formula, system, method, net magnetic moment of the simulation cell (spin only) [μB], largest on-site spin moment [μB]
t-hafnium oxide, "tantalum substituting for hafnium (TaHf), 1 in 8", DFT-LDA, 0.988, 0.634